DFT results

We ran DFT (r2SCAN) on the tetragonal Gd1 Pt2 Si2 (100) surface (P4/nmm, tetragonal) (8.3 Å film) and found that its workfunction is 4.29 eV. We ran DFT-PBEsol on a (10-10) thin film of Al1 Cu5 (about 8 Å thick ({11-20} on the underlying hexagonal axes)) and found that its workfunction is 4.64 eV. When the tetragonal Cl4 Cr1 Rb2 (100) surface (I4/mmm, tetragonal) (9.9 Å film) is calculated with PBEsol+U, the workfunction is 3.51 eV. We ran DFT-PBEsol on a (010) thin film of Co5 Cu1 Pt6 (about 11 Å thick ({110} on the underlying tetragonal axes)) and found that its workfunction is 5.27 eV. We ran DFT (r2SCAN) on the rhombohedral Al1 In3 N4 (11-20) surface (R-3m, rhombohedral) (6.4 Å film) and found that its workfunction is 4.68 eV. We ran HISS on the rhombohedral Ru4 V3 Zn1 (11-20) surface (R-3m, rhombohedral) (4.2 Å film) and found that its workfunction is 4.74 eV. We ran DFT (r2SCAN) on the orthorhombic Ge1 Sb1 Y2 (001) surface (Cmcm, orthorhombic) (6.1 Å film) and found that its workfunction is 3.39 eV. We ran r2SCAN+SOC on the rhombohedral Nb3 Pt2 Ta3 (10-10) surface (R32, rhombohedral) (10.5 Å film) and found that its workfunction is 4.06 eV. We ran DFT (r2SCAN) on the orthorhombic As2 Cr1 Mo1 (110) surface (Pmc21, orthorhombic) (8.7 Å film) (remark: doubtful) and found that its workfunction is 4.91 eV. When the (101) surface of Sc4NbCo5 (P4/mmm) (12.1 Å film) is calculated with hybrid DFT (HSE06), the workfunction is 3.62 eV. When a (0001) film of La2Pt6Zn (about 12 Å thick (on the ordered crystal's own axes)) is calculated with mBEEF (remark: doubtful), the workfunction is 5.03 eV. When a (010) film of VHf3NbC5 (about 9 Å thick (on the ordered crystal's own axes)) is calculated with WC, the workfunction is 3.70 eV.